SG4 run on AgCuTl₂S₄ in I-42m, tetragonal, (001) plane strained biaxially by +3.6% finished: frequency of the lowest Γ-point optical mode (negative values denote imaginary frequencies) = 41.77 cm-1